First-principles data

Q: What does HSE06 on r²SCAN geometries give for P on C's site at the Si core of the Lomer edge dislocation in SiC in F-43m, #216 (Burgers vector 1/2⟨110⟩, line along ⟨110⟩, glide plane (001), core structure: 5/7 ring, one defect per 12.3 Å of line) (remark: not checked against measurements; the crystal between the cell's cores is strongly sheared)?
A: The most stable charge state at the dislocation core with the Fermi level at mid-gap is 1 e and the equilibrium charge state q in the bulk for EF = E_VBM + Eg/2 is 1 e.

Q: What does HSE06 on r²SCAN geometries give for Ni on Al's site at the threading edge (a-type) dislocation in AlN in P63mc, #186 (Burgers vector 1/3⟨11-20⟩, line along [0001], glide plane (1-100), core structure: 4 ring, one defect per 10.0 Å of line) (remark: not checked against measurements)?
A: The most stable charge state at the dislocation core with the Fermi level at mid-gap is -1 e, the equilibrium charge state q in the bulk for EF = E_VBM + Eg/2 is -1 e, the charge transition level ε(+1/0) at the dislocation core, relative to the bulk VBM is 1.06 eV, the charge transition level ε(0/-1) at the dislocation core, relative to the bulk VBM is 1.80 eV, the charge transition level ε(+1/0) in the bulk, relative to the VBM is 0.16 eV and the charge transition level ε(0/-1) in the bulk, relative to the VBM is 2.21 eV.

Q: What does HSE06 on r²SCAN geometries give for In on Ge's site at the perfect screw dislocation in Ge in Fd-3m, #227 (Burgers vector 1/2⟨110⟩, line along ⟨110⟩, core structure: glide set, reconstructed with a double period, one defect per 16.1 Å of line) (remark: not checked against measurements; an electronic state is unsure)?
A: The lowest-formation-energy charge state in the dislocation core, EF − EV = 48% of Eg is -1 e and the lowest-formation-energy charge state in the bulk crystal, EF − EV = 48% of Eg is -1 e.

Q: What does r²SCAN+rVV10 on r²SCAN geometries give for an extra In atom in densified amorphous SiO2 (EF − E_VBM = Eg/2) (remark: not checked against measurements; the glass is a bond-switching model)?
A: The charge state with the lowest formation energy is 1 e.

Q: What does HSE06 on r²SCAN geometries give for interstitial Ga in OH-containing a-SiO2 at one OH group per six Si (EF − E_VBM = Eg/2) (remark: not checked against measurements; the glass is a bond-switching model)?
A: The charge state with the lowest formation energy is 1 e.

Q: What does HSE06 on r²SCAN geometries give for an extra Mg atom in amorphous SiOCN with 11% H (Fermi level at mid-gap) (remark: not checked against measurements; the glass is a bond-switching model; no lower charge was tried)?
A: The charge state with the lowest formation energy is 0.00 e.

Task: estimate the PBEsol on r²SCAN geometries result for an extra Rh atom in borosilicate glass with four B to 15 Si (Fermi level at mid-gap) (remark: not checked against measurements; the glass is a bond-switching model).
Answer: charge state with the lowest formation energy 0.00 e

Task: estimate the r2SCAN result for sp²-bonded a-BN with one extra Sb atom (EF − E_VBM = Eg/2) (remark: not checked against measurements; the glass is a bond-switching model; the guest binds to a flaw of the glass in some cells).
Answer: charge state with the lowest formation energy 0.00 e

Q: What does PBEsol on r²SCAN geometries give for a single interstitial W atom in a-GeSe (EF − E_VBM = Eg/2) (remark: not checked against measurements; a learned potential made the glass; no lower charge was tried)?
A: The charge state with the lowest formation energy is 0.00 e.

Task: estimate the HSE06 on r²SCAN geometries result for a single interstitial Co atom in a-MgSiO3 (EF − E_VBM = Eg/2) (remark: not checked against measurements; a learned potential made the glass).
Answer: charge state with the lowest formation energy 2 e

Q: What does HSE06 on r²SCAN geometries give for C on In's site at the In core of the 30° Shockley partial in InP in F-43m, #216 (Burgers vector 1/6⟨112⟩, line along ⟨110⟩, glide plane (111), core structure: glide set, with its core atoms paired along the line, one defect per 16.7 Å of line) (remark: not checked against measurements)?
A: The lowest-formation-energy charge state in the dislocation core, EF − EV = 65% of Eg is 1 e, the lowest-formation-energy charge state in the bulk crystal, EF − EV = 65% of Eg is 1 e, the charge transition level ε(+1/0) in the bulk, relative to the VBM is 1.07 eV and the charge transition level ε(0/-1) in the bulk, relative to the VBM is 1.28 eV.

Q: What does DD-PBE0 on r²SCAN geometries give for Ir interstitial in a-SiOCN with 11% H (EF − E_VBM = Eg/2) (remark: not checked against measurements; the glass is a bond-switching model)?
A: The charge state with the lowest formation energy is 0.00 e.